## α-SnSe in Pnma
DFT-LDA results
electron band mass: 0.13 mₑ